DFT results

Q: What does DFT-r2SCAN give for trigonal Pt3Cu2Au (P-3m1) (remark: metallic, and in good metals electrons carry most of the heat)?
A: The Pugh's ductility index (B/G) is 3.49, the vl is 4.13 km s⁻¹, the transverse sound velocity is 1.88 km s⁻¹, the Debye velocity is 2.12 km s⁻¹, the Debye temperature is 258 K and the minimum phonon thermal conductivity is 0.74 W m-1 K-1.

Task: estimate the DFT-r2SCAN result for rhombohedral YPdAuZn (R3m) (remark: metallic, and in good metals electrons carry most of the heat).
Answer: Pugh's ductility index (B/G) 3.04, vl 3.73 km s⁻¹, transverse sound velocity 1.78 km s⁻¹, Debye velocity 2.01 km s⁻¹, Debye temperature 223 K and minimum phonon thermal conductivity 0.56 W m-1 K-1

Q: What does DFT-r2SCAN give for trigonal Ba2Ag6In (P-3m1) (remark: metallic, and in good metals electrons carry most of the heat)?
A: The Pugh's ductility index (B/G) is 3.55, the vl is 2.99 km s⁻¹, the transverse sound velocity is 1.35 km s⁻¹, the Debye velocity is 1.53 km s⁻¹, the Debye temperature is 156 K and the minimum phonon thermal conductivity is 0.37 W m-1 K-1.

Q: What does DFT-r2SCAN give for Mg6CuIn2 (P-62m) (remark: metallic, and in good metals electrons carry most of the heat)?
A: The Pugh's ductility index (B/G) is 2.01, the vl is 4.60 km s⁻¹, the transverse sound velocity is 2.51 km s⁻¹, the Debye velocity is 2.80 km s⁻¹, the Debye temperature is 303 K and the minimum phonon thermal conductivity is 0.70 W m-1 K-1.

Q: What does DFT-r2SCAN give for tetragonal SrRh4Sn6 (I-42m) (remark: metallic, and in good metals electrons carry most of the heat)?
A: The Pugh's ductility index (B/G) is 1.92, the vl is 4.71 km s⁻¹, the transverse sound velocity is 2.61 km s⁻¹, the Debye velocity is 2.91 km s⁻¹, the Debye temperature is 311 K and the minimum phonon thermal conductivity is 0.71 W m-1 K-1.

Q: What does r²SCAN+rVV10 give for rhombohedral La8As5S3 (R-3m) (remark: metallic, and in good metals electrons carry most of the heat)?
A: The Pugh's ductility index (B/G) is 1.70, the vl is 4.82 km s⁻¹, the transverse sound velocity is 2.77 km s⁻¹, the Debye velocity is 3.07 km s⁻¹, the Debye temperature is 302 K and the minimum phonon thermal conductivity is 0.63 W m-1 K-1.

Q: What does DFT-r2SCAN give for tetragonal CuMnFeTe4 (P4122) (remark: metallic, and in good metals electrons carry most of the heat)?
A: The Pugh's ductility index (B/G) is 3.01, the vl is 3.53 km s⁻¹, the transverse sound velocity is 1.69 km s⁻¹, the Debye velocity is 1.90 km s⁻¹, the Debye temperature is 194 K and the minimum phonon thermal conductivity is 0.45 W m-1 K-1.

Task: estimate the DFT-r2SCAN result for rhombohedral manganese (R3c) (remark: metallic, and in good metals electrons carry most of the heat).
Answer: Pugh's ductility index (B/G) 1.30, vl 4.59 km s⁻¹, transverse sound velocity 2.82 km s⁻¹, Debye velocity 3.12 km s⁻¹, Debye temperature 382 K and minimum phonon thermal conductivity 0.97 W m-1 K-1
Experiment gives Mn (A12, I-43m) a longitudinal speed of sound of 5560 m/s and a transverse speed of sound of 3280 m/s. Experiment gives Mn (I-43m) a Debye temperature of 409 K (calorimetric, limit T to 0 K).